We ran GGA-PBEsol on trigonal Zn3SeTe2 (P3m1) (+1% biaxial strain in the (0001) plane) and found that its volume is 26.5 Å³ per atom.